{"compound": "Σ33 (225)[1-10] symmetric tilt grain boundary in diamond-cubic Si", "method": "DFT (r2SCAN)", "remark": "not checked against measurements", "γ_GB [J m⁻²]": 0.779, "boundary excess volume V_xs per unit area [angstrom]": 0.07}
{"compound": "gas-phase dissociation TeH(NMe2) → Te(NMe2) + H", "method": "CCSD(T)//ωB97X-D3(BJ)", "remark": "not checked against measurements", "0 K bond dissociation energy [eV]": 2.55}